Computed values

[r2SCAN+rVV10] pristine RuAl (110) facet, surface Ru atom (bonded to 6 Al and 4 Ru, and to 2 C of the adsorbate; 0.2 Å above the adsorbate-free surface's top heavy atom; one of 2 alike) beside intact adsorbed Cr(CO)6, adsorbate coverage of 1.00 per nm² (remark: at best metastable, as a reacted form is lower): shortest bond length Ru-Al = 2.61 Å, longest bond length Ru-Al = 2.74 Å, shortest bond length Ru-Ru = 2.92 Å, longest bond length Ru-Ru = 3.12 Å, shortest bond length Ru-C (to the adsorbate) = 2.12 Å, longest bond length Ru-C (to the adsorbate) = 2.13 Å